Calculations on Si_Hf-W_Hf in monoclinic HfO2 (P21/c, #14) (lowest-energy configuration for each charge state) with hybrid DFT (HSE06) (remark: not checked against measurements) yield a defect relaxation volume in charge state +2 at EF = E_VBM of -6.9 Å³, a charge-state +2 relaxation volume, Fermi level pinned to the conduction band edge of -6.8 Å³, a strain derivative of the defect formation energy, dE_f/dε, for biaxial tension in the (001) plane, q = +2, EF at the VBM of 206 meV/% and a rate of change of formation energy with axial tensile strain, stress applied along [100] only, charge +2, electron chemical potential at the valence band maximum of 83 meV/%.
Calculations on a surface O atom (bonded to H and Zn, and to Sn of the adsorbate; donating an H bond to O; 0.5 Å above the adsorbate-free surface's top heavy atom) beside the adsorbed product of the step O-Sn(NMe2)3* + H2O → O-Sn(NMe2)2(OH)* + HNMe2 (earlier: Sn(NMe2)4 binds at O-H and loses NMe2 as HNMe2) on hydroxylated wurtzite ZnO(0001) with a bridging OH density of 5.6 × 10¹⁴ cm⁻² (at a coverage of 0.92/nm²) with r²SCAN ΔSCF on r²SCAN+rVV10 geometries (remark: its lab check passed, but had no case like this; the slab has an unscreened polarization field; the slab's own field lowers the top's lines by roughly 0.2 eV against the substrate's; the product may have lower forms) yield an O 1s binding energy (referenced to the vacuum level of the adsorbate-free surface, calibrated to one measured line) of 534.57 eV, a ΔBE(O 1s) vs. the substrate peak of 1.29 eV and a ΔBE_initial(O 1s) vs. substrate peak of 0.43 eV.
Calculations on an ordered monolayer of the thiol C10H5F17S (R-SH → RS* + ½ H2, R = 1H,1H,2H,2H-perfluorodecyl) on pristine (110) facet of Cu (surface density 2.79 molecules per nm², 1 in each cell) with optB88-vdW on rev-vdW-DF2 geometries (remark: not checked against measurements; noisy by about 0.05 eV) yield a WF of the uncoated surface of 4.79 eV.
Calculations on an O atom (of a hydroxyl; neighbours Zn at 1.96 Å (which has 4 O), Zn at 2.00 Å (4 O), Zn at 2.21 Å (4 O); H at 0.979 Å; 0.98 Å from the defect) at interstitial H (charge +1; as a hydroxyl; nearest metals Zn at 2.4 Å, Zn at 2.4 Å, Zn at 2.6 Å, Ga at 2.8 Å and Zn at 2.8 Å) in amorphous In-Ga-Zn-O (In:Ga:Zn = 1:3:6) with r²SCAN with half a core hole (remark: such values missed their lab check; a learned potential made the glass; includes a lasting rearrangement of the glass) yield an O K-edge onset energy relative to that of the same atom in the defect-free cell of 2.52 eV and a ΔE_centroid (O K-edge XAS, relative to the same atom without the defect) of 1.14 eV.
With optB88-vdW//rev-vdW-DF2, we obtain for the elementary step HF(ads) + O(ads) → OH(ads) + F(ads) on Pt(111) (remark: the same calculation in rev-vdW-DF2 missed its lab check; the top lies below the separated reactants or products) an activation energy relative to the separately adsorbed reactants of 0.30 eV.
With rev-vdW-DF2, we obtain for the F in-diffusion saddle point at the (111)-oriented Mo surface (F adlayer at 9.7 atoms nm⁻², 5 per cell, its weakest-bound atom between the most stable site no deeper than 2.15 Å and the most stable site 2.15–4.3 Å deep, other adatoms left on the surface) a height of F relative to the top atomic plane of the clean surface of -3.18 angstrom, a distance between F and the closest Mo atom of 2.00 angstrom, a nearest-neighbor F–F distance between this atom and the rest of the layer of 4.82 angstrom and a net Bader charge of F of -0.83 e.
With DFT (r2SCAN), we obtain for P substituting for Si, plus added H, near the SiO2/Si(001) interface in structural model 3 (z = 3.4 Å into Si, with z = 0 at interface 1) (remark: one site in one model; this method missed its lab check) a Si–H bond length in charge state 0 of 1.475 angstrom, a silicon–hydrogen harmonic stretching wavenumber, charge state 0 of 2207 cm^-1, an anharmonic ν̃(Si–H) stretch, charge state 0 of 2125 cm^-1, a harmonic ω(Si-D) at charge state 0 of 1588 cm^-1 and an anharmonic ν(Si-D), q = 0 of 1545 cm^-1.
Calculations on the gas-phase protolysis SiH(N(CH3)2)3 + N2H4 → Si(N(CH3)2)3(NHNH2) + H2 with PBE0-D3(BJ)//ωB97X-D3(BJ) (remark: the same calculation in ωB97M-V missed its lab check on activation energies) yield an activation enthalpy ΔH‡ at 298 K for the singlet pathway from isolated reactants of 132.9 kJ/mol.
Calculations on the recoil ejection of Si(CH3)3 from the surface of α-cristobalite SiO2(101), 2.4 nm⁻² OSiMe3 + 2.4 nm⁻² OH (9.128 eV of recoil energy imparted along the outward normal to the entire Si(CH3)3 moiety, attached via 1 Si–O bond with its Si lying 2.25 Å beneath the topmost atom, 1.63 nm² simulation cell, 0 K, single run) with r²SCAN molecular dynamics yield a m(Si(CH3)3) within the atomic spheres at t = 122.8 fs of 0.19 Bohr magnetons and a m(Si(CH3)3) within the atomic spheres at t = 148.3 fs of 0.28 Bohr magnetons.
With PBE0-D3(BJ)//ωB97X-D3(BJ), we obtain for the gas-phase dissociation SbH2(OSiMe3) → SbH(OSiMe3) + H (remark: not checked against measurements) a bond dissociation energy D_0 of 2.61 eV.
With rev-vdW-DF2, we obtain for adsorbed SiH2CH3 on Si/Ti-terminated Ti5Si3(0001) (remark: the program warned about an electronic state) a Bader charge on the adsorbate (net) of -0.67 e, a work-function difference between the surface with and without the adsorbate, one adsorbate per 1.44 nm² of -0.23 eV and a highest harmonic vibrational frequency of the adsorbate of 3037 cm^-1.
With DFT (r2SCAN), we obtain for a Ga atom (bonded to 4 O; 2.85 Å from the defect) at interstitial H (charge -1; as a hydroxyl; nearest metals In at 2.6 Å, Ga at 2.6 Å, In at 2.6 Å, In at 2.6 Å and Ga at 2.9 Å) in amorphous In-Ga-Zn oxide (In:Ga:Zn = 3:2:1) (remark: not checked against measurements; a learned potential made the glass; it may ionize in a larger cell; metals trap two of the electrons, and in HSE06 such forms are almost never as stable as charge +1; without the cell's charged background, about 0.2 eV higher per unit of positive charge; with the core hole its sign may differ) an initial-state Ga 1s core-level shift (CLS) from the mean Ga binding energy in the defect-free film of 0.20 eV and an initial-state Ga 1s core-level binding energy shift relative to the same atom in the defect-free structure of 0.06 eV.
With HSE06 ΔSCF on r²SCAN+rVV10 geometries, we obtain for an O atom (in C2H3O2; bonded to C, and to Sn of the surface) of the adsorbed product of the step OH* + AcOH → OAc* + H2O on hydroxylated rutile SnO2(110) with 4.7 terminal and 4.7 bridging OH per nm² (at a coverage of 0.78/nm²) (remark: its lab check passed, but had no case like this; the product may have lower forms) an O 1s binding energy (referenced to the vacuum level of the adsorbate-free surface, calibrated to one measured line) of 537.17 eV and a ΔBE(O 1s) vs. the substrate peak of 1.14 eV.
With DD-PBE0 on HSE06 geometries, we obtain for Ti_Zr-F_i in monoclinic ZrO2 (charge -2, spin 1/2, about C1 symmetry, nucleus: O with 2 Zr at 2.04 to 2.07 Å, 1 Ti at 2.13 Å and 1 F at 2.30 Å, 2.13 Å from the atom with the most spin) a ¹⁷O A_iso of 1.52 MHz, an electron–nuclear dipolar coupling constant T for ¹⁷O (A∥ = A_iso + 2T) of -1.84 MHz, a nuclear quadrupole coupling constant of ¹⁷O of 2.55 MHz and a spin density integrated over the atom's Voronoi cell of 0.013 electrons.
Calculations on Mg_Zn-N_O in monoclinic ZnGaInO4 (P2/m, #10) (with an ordered cation distribution, O site with local environment 2 Ga + 2 Zn, mean neighbour distance 1.99 Å, net spin moment 2 μB when the charge is +3 and 1 μB when it is +2, in a metastable geometry when it is +3) with HISS (remark: one charge is never the lowest (negative U); the pair isn't bound at some charges; this method missed its lab check) yield a charge-state transition level (+3/+2) referenced to the VBM of 1.37 eV and a charge-state transition level (+3/+2) under the CBM of 2.67 eV.
With r²SCAN+rVV10, we obtain for a short-circuited Ru(0001)/HfO2(111)/Ru(0001) capacitor with a polar Pca2_1 film (6 cation planes thick, hcp Ru strained to fit the film, abrupt single-domain model, polarization counted from cubic fluorite, polarized from bottom to top, with one O vacancy just under cation plane 3 from the bottom (by its place in the cubic fluorite), on a site that is fourfold in the bulk, one per 45 Å², neutral cell) (remark: not checked against measurements) a ΔE_vac (ref. O2, 0 K, uncorrected) of 6.74 eV, an electrons transferred from defect to bottom-electrode atoms (Bader) of 0.03 and a defect-to-top-electrode electron transfer (Bader, electrode atoms only) of 0.02.